DFT results

Cs3YF6 (space group I4/mmm), (110) facet, terminated by half a plane of Cs over 2 F, from the bulk band edges by HSE06 hybrid DFT => E_vac − E_VBM 7.30 eV
Cd2Sn2SbP3 (space group C2), (20-1) facet, terminated by half a plane of P over Cd, from the bulk band edges by r2SCAN+rVV10 => E_vac − E_VBM 5.04 eV
CaTiF5 (space group C2/c), (110) facet, terminated by F over F and Ca, from the bulk band edges by HSE06 hybrid DFT => E_vac − E_VBM 5.74 eV
Cu2ZnSiSe2S2 (space group Fmm2), (113) facet, terminated by Cu over S, from the bulk band edges by r2SCAN meta-GGA => E_vac − E_VBM 5.17 eV
ZrGe2O6 (space group C2/c), (110) facet, terminated by O over O and Zr, from the bulk band edges by r2SCAN meta-GGA => E_vac − E_VBM 7.56 eV
K2InCl5·H2O (space group Pnma), (210) surface, ending in H over KClO, from the bulk band edges by HSE06 hybrid DFT => E_vac − E_VBM 7.63 eV
Dion–Jacobson phase CsSr2Nb3O10, (101) facet, terminated by half a plane of O over O and Sr, from the bulk band edges by r2SCAN meta-GGA => E_vac − E_VBM 5.92 eV
LaInF6 (space group Fm-3m), (100) facet, terminated by F over LaInF4, from the bulk band edges by HSE06 hybrid DFT => E_vac − E_VBM 11.90 eV
MgSnAsP (space group Cc), (001) facet, terminated by half a plane of AsP over MgSn, from the bulk band edges by r2SCAN+rVV10 => E_vac − E_VBM 5.49 eV
MgCd2Te3 (space group Cc), (101) surface, ending in MgCd2Te3 over MgCd2Te3, from the bulk band edges by r2SCAN+rVV10 => E_vac − E_VBM 5.76 eV
monoclinic Sr2CaWO6, (001) facet, terminated by 2 O over CaW, from the bulk band edges by HSE06 hybrid DFT => E_vac − E_VBM 6.83 eV
calcium molybdate (space group C2/m), (010) facet, terminated by 2 O (out of 6 O) over Ca, half a plane of Mo, 4 O (out of 6 O) and Ca2Mo2O4, from the bulk band edges by r2SCAN meta-GGA => E_vac − E_VBM 7.13 eV
Sm2(CN2)3 (space group C2/m), (110) facet, terminated by CN2 over Sm, from the bulk band edges by HSE06 hybrid DFT (remark: 4f levels left out) => E_vac − E_VBM 6.35 eV
BaSm2CoO5 (space group Immm), (011) facet, terminated by half a plane of Ba over O, from the bulk band edges by r2SCAN+U (remark: 4f levels left out) => E_vac − E_VBM 2.80 eV
monoclinic cupric fluoride, (100) facet, terminated by F over Cu, from the bulk band edges by HSE06 hybrid DFT => E_vac − E_VBM 9.01 eV
nickel ultraphosphate (space group P21/c), (010) facet, terminated by O over O and O, from the bulk band edges by HSE06 hybrid DFT => E_vac − E_VBM 9.60 eV
pyrite-type iron diselenide, (111) facet, terminated by half a plane of Fe over Se, from the bulk band edges by r2SCAN meta-GGA => E_vac − E_VBM 5.67 eV
Sr3LaP3 (space group P213), (210) facet, terminated by 2 Sr over P, from the bulk band edges by HSE06 hybrid DFT => E_vac − E_VBM 3.32 eV
potassium ozonide (space group I4/mcm), (101) facet, terminated by O over O and K2O2, from the bulk band edges by r2SCAN meta-GGA => E_vac − E_VBM 5.50 eV
nickel pyrovanadate (space group C2/m), (010) facet, terminated by Ni over 2 O, from the bulk band edges by HSE06 hybrid DFT => E_vac − E_VBM 7.82 eV
CsVO2(SeO3) (space group P21), (100) facet, terminated by O over O and Se, from the bulk band edges by r2SCAN meta-GGA => E_vac − E_VBM 6.94 eV
C17H9Cl2NO3Pb (space group P-1), (10-1) facet, terminated by HCl (out of C2OH2Cl) over H (out of CH2), CH (out of CH2), C2OH (out of C2OH2Cl) and C, from the bulk band edges by HSE06 hybrid DFT => E_vac − E_VBM 6.60 eV
dithorium oxide phosphate (space group Cmce), (100) facet, terminated by 2 O over Th2O5P2, from the bulk band edges by HSE06 hybrid DFT => E_vac − E_VBM 8.27 eV
Ba3ZrS5 (space group I4/mcm), (110) surface, ending in Ba2S2 over BaS2, from the bulk band edges by r2SCAN+rVV10 => E_vac − E_VBM 4.63 eV